Computed values

- ordered Hf₀.₅Zr₀.₅O₂ (space group No. 7), Ti atom occupying a Hf lattice site (Ti_{Hf}), polar orthorhombic phase, Hf and Zr in alternate (001) planes, charge +2, spin 1, about C1 symmetry, nucleus: O with 2 Zr at 2.19 to 2.31 Å, 1 Ti at 2.21 Å and 1 O at 2.49 Å, with the most spin: DD-PBE0 on HSE06 geometries (remark: a lower, rearranged state exists) isotropic hyperfine parameter a for ¹⁷O -21.9 MHz, ¹⁷O anisotropic hfi parameter (A∥ − a)/2 -61.8 MHz, quadrupolar coupling constant χ of oxygen-17 -13.7 MHz, spin density integrated over the atom's Voronoi cell 0.831 electrons
- single Fe atom on freestanding 1H-MoS₂ monolayer with one S vacancy in the top S layer, landing site when arriving from above: r²SCAN+rVV10 (remark: this method missed its lab check) out-of-plane position relative to the sheet center plane 1.81 Å
- appearance of Br⁺ from gaseous NF₂Br under electron impact (co-products: NF₂ + 2 e⁻): PBE0-D3(BJ)//ωB97X-D3(BJ) (remark: not checked against measurements) 0 K thermochemical threshold energy 12.70 eV
- InCl3 adsorbed on bare bixbyite In2O3(111), coverage 0.56 per nm², intact: r²SCAN+rVV10 energy cost of deforming the surface to its adsorbed geometry 0.43 eV, deformation energy of the adsorbate 0.70 eV, adsorbate-surface interaction energy relative to the deformed fragments -3.92 eV, E_c^nl contribution to E_ads -0.40 eV, ΔZPVE upon adsorption 0.02 eV, highest harmonic ν̃ of the adsorbate 384 cm⁻¹
- amorphous InGaZnO4 of low density (5.53 g/cm³), O atom (neighbours Ga at 1.84 Å (which has 3 O), Zn at 1.95 Å (4 O), In at 2.16 Å (6 O); 3.06 Å from the defect) at an O vacancy (charge 0; the missing O was bonded to 1 In, 2 Ga and 1 Zn; nearest metals Ga at 1.7 Å, Zn at 1.8 Å, In at 2.4 Å, Ga at 2.5 Å and Ga at 3.4 Å): LAK ΔSCF on r²SCAN geometries (remark: not checked against measurements; a learned potential made the glass) O 1s XPS binding energy shift vs. the mean over O atoms in the defect-free film -1.06 eV
- Cl substituting for Al at the Σ7 (321)[-111] symmetric tilt grain boundary in CsCl-type NiAl, one solute atom per 0.92 nm²: GGA-PBEsol (remark: not checked against measurements) Rice-Wang strengthening energy per solute atom (positive = strengthening, negative = embrittling), solute in its most stable site on either fracture surface -3.08 eV
- amorphous indium-gallium oxide (1:1 In:Ga), In atom (bonded to 5 O at 2.06 to 2.37 Å), non-defective cell, melt-quench realization 4: LAK on r²SCAN geometries (remark: such values missed their lab check, which had only other elements; a learned potential made the glass) ¹¹⁵In quadrupole coupling C_Q (eQV_zz/h) 200 MHz
- reaction Co(CO)3(NO)(g) + HCHO(g) → Co(s) + CO2(g) + 3 CO(g) + H2(g) + 1/2 N2(g): optB88-vdW//rev-vdW-DF2 (remark: this method missed its lab check, putting depositions too far uphill) ZPE-uncorrected reaction energy (electronic energies only) 0.04 eV, Gibbs free energy change at 200 °C for gaseous reactants and products each at 1 bar -2.38 eV, Gibbs free energy change at 300 °C for gaseous reactants and products each at 1 bar -2.82 eV, Gibbs free energy change at 400 °C for gaseous reactants and products each at 1 bar -3.26 eV